Calculated properties

bare W(110), reaction RuCpEt(CO)2 → Ru(C5H5)(CO)2* + Et* (RuCpEt(CO)2 = dicarbonyl(cyclopentadienyl)(ethyl)ruthenium), 1.13 nm² cell / r2SCAN+rVV10 / d_TS(Ru–C) of the bond cleaved in the reaction 2.39 Å / lower bound for the imaginary normal-mode frequency of the first-order saddle point 212 cm^-1
clean C54-TiSi2(001) surface, reaction Ru(acac)2(CO)2 → Ru(acac)2(CO)* + CO* (with further changes of bonds; Ru(acac)2(CO)2 = bis(acetylacetonato)dicarbonylruthenium), slab cell with a surface area of 1.57 nm² / r2SCAN+rVV10 (remark: the slab has a lower form) / d_TS(Ru–C) of the bond cleaved in the reaction 2.89 Å / lower bound for the imaginary normal-mode frequency of the first-order saddle point 240 cm^-1
bare TiN(100) surface, reaction RuCp2 → Ru(C5H5)* + C5H5* (dissociative adsorption), lateral cell area of 1.16 nm² / r2SCAN+rVV10 (remark: the saddle covers only a later part of the step) / TS bond length r(Ru–C), shortest of 5 bonds broken in the reaction 2.26 Å / TS bond length r(Ru–C), longest of 5 bonds broken in the reaction 3.87 Å / ν_i(TS), lower bound 100 cm^-1
Mo(110) (clean surface), reaction RuCp2 → Ru(C5H5)* + C5H5* (RuCp2 = bis(cyclopentadienyl)ruthenium), slab cell with a surface area of 1.12 nm² / r2SCAN+rVV10 (remark: crowded by its periodic images) / smallest of the 5 scissile ruthenium–carbon bond distances at the transition state 2.60 Å / longest ruthenium–carbon distance in the transition state among the 5 such bonds broken in the reaction 4.99 Å / lower bound for the imaginary normal-mode frequency of the first-order saddle point 53 cm^-1